cubic GaCuHfSc(110) [F-43m, #216], 6.9 Å film / DFT-HSE06 / density of states N(E) averaged over approximately EF ± 0.2 eV: 0.315 states/eV per atom / DOS spin polarization near EF: 10.37 % / largest single-site spin moment (m_max): 0.350 μB
AuAg6Zn2 [C2/m], (110) surface, 11.4 Å film / DFT-r2SCAN / density of states N(E) averaged over approximately EF ± 0.2 eV: 0.230 states/eV per atom
Ni7In3 [C2/m] / DFT-r2SCAN / density of states N(E) averaged over approximately EF ± 0.2 eV: 0.756 states/eV per atom
IrPdSi2 [Pmc21] / r2SCAN+SOC / density of states N(E) averaged over approximately EF ± 0.2 eV: 0.192 states/eV per atom
tetragonal GaMn4Hf5 [P4/mmm, #123] / BLYP / density of states N(E) averaged over approximately EF ± 0.2 eV: 1.003 states/eV per atom / DOS spin polarization near EF: -58.84 % / largest single-site spin moment (m_max): 1.290 μB
orthorhombic AlIn6Mg5(001) [Immm, #71], 20.4 Å film / r2SCAN+rVV10 / density of states N(E) averaged over approximately EF ± 0.2 eV: 0.385 states/eV per atom
cubic Zn2HfSc(110) [Fm-3m, #225], 6.9 Å film / r2SCAN+SOC / density of states N(E) averaged over approximately EF ± 0.2 eV: 0.929 states/eV per atom
tetragonal TiZrN2(001) [I4_1/amd, #141], 10.9 Å film / SCAN+rVV10 / density of states N(E) averaged over approximately EF ± 0.2 eV: 0.409 states/eV per atom
RuPdP [F-43m] / optB88-vdW / density of states N(E) averaged over approximately EF ± 0.2 eV: 0.446 states/eV per atom / average Fermi velocity: 6.421 10⁵ m/s
tetragonal Ni4IrSc5(110) [P4/mmm, #123], 6.6 Å film / DFT-HSE06 (remark: doubtful) / density of states N(E) averaged over approximately EF ± 0.2 eV: 0.558 states/eV per atom
CuBaGe3, slab cut parallel to the (100) plane, about 9 Å thick (on the ordered crystal's own axes), with Au for the outermost Cu / optPBE-vdW (remark: doubtful) / density of states N(E) averaged over approximately EF ± 0.2 eV: 0.296 states/eV per atom
Sc4TiIn5 [P4/mmm] / DFT-r2SCAN (remark: doubtful) / density of states N(E) averaged over approximately EF ± 0.2 eV: 0.558 states/eV per atom / DOS spin polarization near EF: 27.19 %
hexagonal SnCa3 [P6_3/m, #176] / vdW-DF3-opt1 / density of states N(E) averaged over approximately EF ± 0.2 eV: 0.343 states/eV per atom
Ta4NiP [P4/mcc], (101) surface, 5.7 Å film / HSEsol / density of states N(E) averaged over approximately EF ± 0.2 eV: 0.682 states/eV per atom
orthorhombic Ag3SF2(010) [Immm, #71], 7.3 Å film / MS-B86bl / density of states N(E) averaged over approximately EF ± 0.2 eV: 0.264 states/eV per atom
In4PdPt2, slab cut parallel to the (10-11) plane, about 7 Å thick (on the ordered crystal's own axes), with Ga for the outermost In / DFT-HSE06 / density of states N(E) averaged over approximately EF ± 0.2 eV: 0.300 states/eV per atom
Zn2Ni3La, slab cut parallel to the (110) plane, about 12 Å thick (on the ordered crystal's own axes), with Co for the outermost Ni / DFT-PBEsol / density of states N(E) averaged over approximately EF ± 0.2 eV: 0.731 states/eV per atom / DOS spin polarization near EF: -17.88 % / largest single-site spin moment (m_max): 0.931 μB
tetragonal In4AgZr5 [P4/mmm, #123] / DFT-PBEsol / density of states N(E) averaged over approximately EF ± 0.2 eV: 0.637 states/eV per atom / G_VRH: 51.63 GPa / E_Hill: 133.4 GPa / stiffness matrix element C11: 162.7 GPa / stiffness matrix element C12: 68.86 GPa / stiffness matrix element C13: 87.71 GPa
tetragonal RhIr3 [I4/mmm, #139] / DFT-HSE06 / density of states N(E) averaged over approximately EF ± 0.2 eV: 0.775 states/eV per atom
cubic PtLa(110) [Fm-3m, #225], 8.4 Å film / vdW-DF-cx / density of states N(E) averaged over approximately EF ± 0.2 eV: 0.668 states/eV per atom
cubic AlCo2Ru(110) [Fm-3m, #225], 6.1 Å film / TASK / density of states N(E) averaged over approximately EF ± 0.2 eV: 0.714 states/eV per atom / DOS spin polarization near EF: -50.24 % / largest single-site spin moment (m_max): 1.821 μB
tetragonal Ru2BaBP(100) [I4mm, #107], 8.0 Å film / DFT-r2SCAN / density of states N(E) averaged over approximately EF ± 0.2 eV: 0.454 states/eV per atom
tetragonal Ru2CaGeAs(100) [I4mm, #107], 8.4 Å film / DFT-r2SCAN / density of states N(E) averaged over approximately EF ± 0.2 eV: 0.692 states/eV per atom
rhombohedral AgTi3Te6 [R-3, #148] / GAM / density of states N(E) averaged over approximately EF ± 0.2 eV: 0.621 states/eV per atom